DFT results

orthorhombic Sc₃ZrSi₈ [Pmm2, No. 25] was studied in r2SCAN, where its N_3d(EF) of Sc in states/(eV·Sc atom) equals 0.46, its N_4d(EF) of Zr in states/(eV·Zr atom) equals 0.41 and its N_3p(EF) of Si in states/(eV·Si atom) equals 0.19.

monoclinic Ti₄Pt₂Zn₅ [P2/m, No. 10] was studied in r2SCAN, where its N_3d(EF) of Ti in states/(eV·Ti atom) equals 0.94, its N_5d(EF) of Pt in states/(eV·Pt atom) equals 0.15 and its N_3d(EF) of Zn in states/(eV·Zn atom) equals 0.011.

Within r2SCAN, monoclinic Ca₂AuGe [P2₁/m, No. 11] is found to have a N_3d(EF) of Ca in states/(eV·Ca atom) of 0.30, a N_5d(EF) of Au in states/(eV·Au atom) of 0.054, a N_4s(EF) of Ge in states/(eV·Ge atom) of 0.023 and a N_4p(EF) of Ge in states/(eV·Ge atom) of 0.71.

hexagonal Zr₄ZnSnC₂ [P6̄m2, No. 187] was studied in r2SCAN, where its N_4d(EF) of Zr in states/(eV·Zr atom) equals 0.69, its N_3d(EF) of Zn in states/(eV·Zn atom) equals 0.013, its N_5s(EF) of Sn in states/(eV·Sn atom) equals 0.010, its N_5p(EF) of Sn in states/(eV·Sn atom) equals 0.098 and its N_2p(EF) of C in states/(eV·C atom) equals 0.10.

monoclinic Ti₄Zn₃Al₂ [C2/m, No. 12] was studied in r2SCAN, where its N_3d(EF) of Ti in states/(eV·Ti atom) equals 0.81, its N_3d(EF) of Zn in states/(eV·Zn atom) equals 0.015 and its N_3p(EF) of Al in states/(eV·Al atom) equals 0.19.

Within r2SCAN, rhombohedral CaPd₄In₂Ga [R3̄m, No. 166] is found to have a N_3d(EF) of Ca in states/(eV·Ca atom) of 0.26, a N_4d(EF) of Pd in states/(eV·Pd atom) of 0.20, a N_5s(EF) of In in states/(eV·In atom) of 0.088, a N_5p(EF) of In in states/(eV·In atom) of 0.37, a N_4s(EF) of Ga in states/(eV·Ga atom) of 0.062 and a N_4p(EF) of Ga in states/(eV·Ga atom) of 0.24.

Within r2SCAN, monoclinic Zn₅Ga₆ [C2/m, No. 12] is found to have a N_3d(EF) of Zn in states/(eV·Zn atom) of 0.009, a N_4s(EF) of Ga in states/(eV·Ga atom) of 0.071 and a N_4p(EF) of Ga in states/(eV·Ga atom) of 0.28.

Within r2SCAN, tetragonal BaMg₄Ge₂Si [P4/mmm, No. 123] is found to have a N_5d(EF) of Ba in states/(eV·Ba atom) of 0.085, a N_4s(EF) of Ge in states/(eV·Ge atom) of 0.007, a N_4p(EF) of Ge in states/(eV·Ge atom) of 0.19 and a N_3p(EF) of Si in states/(eV·Si atom) of 0.12.